{"compound": "Pb6SiO8(11-20)", "space_group": "P6_3mc", "method": "DFT (r2SCAN)", "specific surface energy [J/m2]": 0.25}
{"compound": "Sc3Cu2AgSe6(0001)", "space_group": "P31m", "method": "DFT (r2SCAN)", "specific surface energy [J/m2]": 0.31}
{"compound": "Zn7MgTe8(210)", "space_group": "F-43m", "method": "r²SCAN+rVV10", "specific surface energy [J/m2]": 0.65}
{"compound": "CuY8P5S3(10-12)", "space_group": "P6_3/mmc", "method": "DFT (r2SCAN)", "specific surface energy [J/m2]": 1.64}
{"compound": "ZnMgSb4(311)", "space_group": "F222", "method": "DFT (r2SCAN)", "remark": "may be polar", "specific surface energy [J/m2]": 0.41}
{"compound": "ZnGaAlGeN4", "space_group": "I-4", "system": "(112) surface", "method": "DFT (r2SCAN)", "remark": "may be polar", "specific surface energy [J/m2]": 2.68}
{"compound": "BiSbTe4(0001)", "space_group": "P3m1", "method": "DFT (r2SCAN)", "specific surface energy [J/m2]": 0.04}
{"compound": "Al5Ga5Sb8As2(102)", "space_group": "P2", "method": "DFT (r2SCAN)", "specific surface energy [J/m2]": 0.64}
{"compound": "BeTaB(310)", "space_group": "C2/m", "method": "DFT (r2SCAN)", "specific surface energy [J/m2]": 3.53}
{"compound": "Be2Si2C3(103)", "space_group": "I-4m2", "method": "DFT (r2SCAN)", "remark": "may be polar", "specific surface energy [J/m2]": 2.80}
{"compound": "GeSi2O6(001)", "space_group": "P4_32_12", "method": "DFT (r2SCAN)", "remark": "may be polar", "specific surface energy [J/m2]": 1.74}
{"compound": "SnZn2SiN4(010)", "space_group": "Pmn2_1", "method": "DFT (r2SCAN)", "specific surface energy [J/m2]": 1.21}
{"compound": "Mg3N2", "space_group": "P63/mmc", "system": "(11-20) surface", "method": "DFT (r2SCAN)", "specific surface energy [J/m2]": 1.47}
{"compound": "Ga4MgLi2(0001)", "space_group": "P6_3/mmc", "method": "DFT (r2SCAN)", "specific surface energy [J/m2]": 0.71}
{"compound": "inverse perovskite SnCa3O(110)", "method": "DFT (r2SCAN)", "remark": "may be polar", "specific surface energy [J/m2]": 1.41}
{"compound": "Pd6TeS8", "space_group": "Fm-3m", "system": "(331) surface", "method": "r²SCAN+rVV10", "specific surface energy [J/m2]": 0.71}